Calculated properties

We ran ωB97X-D3(BJ) on gaseous In(acac)3⁻ (doublet, anion of: tris(acetylacetonato)indium) and found that its zero-point energy is 9.136 eV. We ran transition-state theory on optB88-vdW//r²SCAN+rVV10 on the reaction O-H* + Mo(MeCp)(CO)2(NO) → O-Mo(CO)2(NO)* + MeCpH (Mo(MeCp)(CO)2(NO) = dicarbonyl(methylcyclopentadienyl)(nitrosyl)molybdenum) on hydroxylated monoclinic ZrO2(-111) with 4.5 bridging OH nm⁻² (10 Pa gas pressure, 1.33 nm² cell) (remark: r2SCAN+rVV10 missed its lab check on sticking probabilities; with estimated vibrations) and found that its Arrhenius activation energy of the reaction from the adsorbed state (250 °C) is 0.84 eV, its log10 of the rate constant of the reaction from the adsorbed state in s⁻¹ (250 °C) is 5.0, its log10 of the reverse rate constant in s⁻¹ (250 °C) is 10.8 and its log10 of the reaction probability per collision (250 °C) is -4.6. We ran HISS on a substitutional Rh impurity at the Al site in α-Al2O3 [R-3c] (spin magnetic moments of 1 and 0 μB in charge states -3 and -4, respectively) (remark: one charge is never the lowest (negative U); an unsure charge correction; such values missed their lab check) and found that its vertical photoionization energy (electron release from charge -4) is 2.97 eV and its vertical emission energy if radiative (hole capture at charge -4) is 6.47 eV. When the intrinsic I2 fault on the (0001) plane in indium nitride (InN) [P63mc] (in-plane biaxial strain of −2% (negative = compressive)) is calculated with r2SCAN (remark: not checked against measurements), the fault energy is 65.0 mJ/m². When an O atom (bonded to 2 In, 1 Ga and 1 Zn; 3.00 Å from the defect) at interstitial H (charge -1; as H on metal; nearest metals Ga at 1.7 Å, Zn at 1.7 Å, Zn at 3.4 Å, In at 3.6 Å and Zn at 3.6 Å) in a-InGaZnO4 at a low density of 4.75 g/cm³ is calculated with r2SCAN (remark: such values missed their lab check; a learned potential made the glass; usually not the lowest form at this charge), the quadrupole coupling C_Q of ¹⁷O is 2.05 MHz and the field-gradient asymmetry η is 0.65. When Ti at the symmetric [1-210] tilt grain boundary with (20-21) boundary plane in hcp Ru (A = 0.72 nm² per solute) is calculated with PBEsol (remark: only its sign in r2SCAN was checked against measurements), the Rice-Wang change in the work of separation per solute atom (negative if embrittling) (solute at its most stable site on either fracture surface) is -0.14 eV. We ran r²SCAN+rVV10 on SiCl4 adsorbed on fluorinated MgO(111), with 13.1 bridging F per nm² (molecularly adsorbed at 1.09 per nm²) and found that its net Bader charge on the adsorbate is 0.02 e and its vacuum level shift on adsorption is -0.02 eV. We ran transition-state theory on rev-vdW-DF2//r²SCAN+rVV10 on the reaction RuO4 → RuO4* (between the inhibitors) at a full inhibitor layer of benzotriazole (bound by benzotriazole → C6H4N3* + ½ H2; 5.0 per nm²) on clean (100) surface of TiN (10 Pa gas pressure, 1.78 nm² cell) (remark: not checked against measurements; from a constrained structure, not a true saddle; the adsorbed precursor is ionized, so this holds only at about one per cell; the top may be a constrained point on the way into the layer; with estimated vibrations) and found that its log10 of the net rate per site in s⁻¹, ignoring competing reactions (150 °C) is -30.3, its log10 of the net rate per site in s⁻¹, ignoring competing reactions (250 °C) is -24.4 and its log10 of the net rate per site in s⁻¹, ignoring competing reactions (350 °C) is -20.3.